When the (101) tetragonal CoNiSi4 surface (#123) (film thickness 9.2 Å) is calculated with LDA, the N(E) within ~0.2 eV of EF is 0.225 states/eV per atom.
When the (110) surface of Fe2NiSi (F-43m) (7.9 Å film) is calculated with PBE, the N(E) within ~0.2 eV of EF is 0.717 states/eV per atom, the spin polarisation in the vicinity of the Fermi level is -30.38 % and the highest spin moment of any atom is 2.962 μB.
When a 2D sheet of tetragonal FeS (#129) (1L) is calculated with PBE+D3(BJ), the N(E) within ~0.2 eV of EF is 0.514 states/eV per atom.
We ran PBEsol on the (001) FeB-type YNi surface (film thickness 5.4 Å) (remark: doubtful: the k-mesh, or the interpolation on it, may be too coarse) and found that its N(E) within ~0.2 eV of EF is 0.572 states/eV per atom.
We ran rev-vdW-DF2 on trigonal TiSeTe (#156) and found that its N(E) within ~0.2 eV of EF is 0.380 states/eV per atom and its average band velocity magnitude at EF is 3.391 10⁵ m/s.
We ran LDA on the (111) cubic RhAl3 surface (#221) (film thickness 8.9 Å) and found that its N(E) within ~0.2 eV of EF is 0.392 states/eV per atom.
We ran r²SCAN+SOC on the (001) surface of ThB12 (Fm-3m) (7.6 Å film) (remark: doubtful: the average over energy may be far from the value at the Fermi level itself, and can even change the other way) and found that its N(E) within ~0.2 eV of EF is 0.374 states/eV per atom.
When rhombohedral Cd2SSe (#166) is calculated with LDA (remark: doubtful), the N(E) within ~0.2 eV of EF is 0.153 states/eV per atom.
We ran PBE on the (001) surface of Y5Ru2 (C2/c) (10.7 Å film) and found that its N(E) within ~0.2 eV of EF is 0.779 states/eV per atom.
We ran PBEsol on the (100) tetragonal MoFeAl surface (#107) (film thickness 5.7 Å) (remark: doubtful) and found that its N(E) within ~0.2 eV of EF is 1.123 states/eV per atom.
When the (10-10) hexagonal MoN surface (#194) (film thickness 9.9 Å) is calculated with r2SCAN, the N(E) within ~0.2 eV of EF is 0.478 states/eV per atom.
We ran PBE on the (110) CsCl-type ScRu surface (film thickness 13.6 Å) and found that its N(E) within ~0.2 eV of EF is 0.889 states/eV per atom.
When the (100) surface of NbWSi4 (C2/m) (12.0 Å film) is calculated with LDA, the N(E) within ~0.2 eV of EF is 0.535 states/eV per atom.
We ran PBE on a slab model of the (111) surface of Fe3Pt (t ≈ 9 Å, outermost Fe atoms replaced with Ni) and found that its N(E) within ~0.2 eV of EF is 0.998 states/eV per atom and its highest spin moment of any atom is 2.865 μB.
When the (0001) rhombohedral Zr2Ta3 surface (#166) (film thickness 14.6 Å) is calculated with PBE, the N(E) within ~0.2 eV of EF is 1.511 states/eV per atom.
When a 2D sheet of triclinic CuC2N2S2 (#2) (1L) is calculated with PBE+D3(BJ) (remark: not the ground state; doubtful: the run may have ended in a false, metastable or unconverged electronic or spin state), the N(E) within ~0.2 eV of EF is 0.447 states/eV per atom and the spin polarisation in the vicinity of the Fermi level is 2.42 %.
We ran PBE on the (110) surface of WMoGe2Si2 (P4mm) (7.0 Å film) and found that its N(E) within ~0.2 eV of EF is 0.732 states/eV per atom.
We ran PBEsol on CoZn (P-6m2) and found that its N(E) within ~0.2 eV of EF is 1.141 states/eV per atom, its average band velocity magnitude at EF is 2.574 10⁵ m/s, its spin polarisation in the vicinity of the Fermi level is -60.82 % and its highest spin moment of any atom is 1.298 μB.
When tetragonal Nb2SiC (#123) is calculated with PBE, the N(E) within ~0.2 eV of EF is 0.529 states/eV per atom and the average band velocity magnitude at EF is 5.643 10⁵ m/s.
We ran PBEsol on the (100) orthorhombic HfNiGe2 surface (#31) (film thickness 5.8 Å) and found that its N(E) within ~0.2 eV of EF is 0.576 states/eV per atom.
When the (010) surface of TiTaAl4 (Amm2) (7.9 Å film) is calculated with r²SCAN+SOC, the N(E) within ~0.2 eV of EF is 0.463 states/eV per atom.
When the (100) surface of Cu2CoO3 (Pmmn) (7.6 Å film) is calculated with PBE (remark: not the ground state), the N(E) within ~0.2 eV of EF is 0.737 states/eV per atom, the spin polarisation in the vicinity of the Fermi level is -19.18 % and the highest spin moment of any atom is 2.185 μB.
When monoclinic VSnSe4 (#10) is calculated with optB88-vdW, the N(E) within ~0.2 eV of EF is 0.572 states/eV per atom, the spin polarisation in the vicinity of the Fermi level is 42.16 % and the highest spin moment of any atom is 0.823 μB.
When hexagonal ScCd3 (#194) is calculated with r2SCAN, the N(E) within ~0.2 eV of EF is 0.554 states/eV per atom.